| Compound | Method | Remark | Result |
|---|---|---|---|
| cubic Li2Te(111)/cubic ZnSe(111)A, coincidence cell 2 | r²SCAN+rVV10 | - | work of separation 0.540 J/m²; shortest distance across 2.59 Å; interface dipole -1.09 eV |
| cubic BaO(100)/trigonal Sm2O2S(01-11) | r²SCAN+rVV10 | - | work of separation 0.830 J/m²; shortest distance across 2.32 Å; interface dipole -2.31 eV |
| monoclinic Sr2Ru3O10(100)/hexagonal LaGa2(10-11) | r²SCAN+rVV10 | - | work of separation 3.28 J/m²; shortest distance across 1.83 Å; contact potential 0.483 eV |
| hexagonal NbAu2(10-10)/cubic CuI(110) | r²SCAN+rVV10 | this method failed a lab check: work of separation | work of separation 1.86 J/m² |
| Ta(110)/Ti-terminated Ti2AlN(0001) interface | r²SCAN+rVV10 | - | work of separation 5.11 J/m²; work of adhesion (at most twice the metal's surface energy) 5.11 J/m²; contact angle 38.1 degrees; spacing 2.44 Å |
| cubic TbHg(110)/monoclinic BaBiO3(111) | r²SCAN+rVV10 | this method failed a lab check: work of separation | work of separation 3.81 J/m² |
| cubic Cu(100)/cubic KTaO3(100) | r²SCAN+rVV10 | this method failed a lab check: work of separation | work of separation 0.522 J/m² |
| Fm-3m DyH2(110) on Pnma YAlO3(100) | r²SCAN+rVV10 | this method failed a lab check: work of separation | work of separation 1.83 J/m² |
| cubic NbC(100)/cubic CaO(100) | r²SCAN+rVV10 | this method failed a lab check: work of separation | work of separation 0.746 J/m² |
| cubic BaS(100)/cubic KCl(100), coincidence cell 2 | r²SCAN+rVV10 | - | work of separation 0.232 J/m²; shortest distance across 3.56 Å; interface dipole -0.0798 eV |
| cubic K2SiF6(111)/hexagonal MoS2(0001) | r²SCAN+rVV10 | - | work of separation 0.238 J/m²; shortest distance across 3.26 Å; interface dipole -0.281 eV |
| Au(001)/W2C(101) interface | r²SCAN+rVV10 | - | work of separation 3.25 J/m²; work of adhesion (at most twice the metal's surface energy) 2.79 J/m²; contact angle 0 degrees; spacing 1.89 Å |
| cubic BaF2(110)/tetragonal CuAlTe2(110) | r²SCAN+rVV10 | - | work of separation 0.787 J/m²; shortest distance across 1.74 Å; interface dipole -2.25 eV |
| P63/mmc MnAs(10-10) on F-43m ZnSe(100) | r²SCAN+rVV10 | this method failed a lab check: work of separation | work of separation 1.10 J/m² |
| cubic CaF2(110)/rhombohedral RbDyO2(10-14), coincidence cell 4 | r²SCAN+rVV10 | - | work of separation 1.01 J/m²; shortest distance across 2.32 Å; interface dipole 0.608 eV |
| P63/mmc Nb4AlC3(0001) on Pmc21 AlGaN2(100) [wurtzite (11-20)] | r²SCAN+rVV10 | this method failed a lab check: work of separation | work of separation 2.99 J/m² |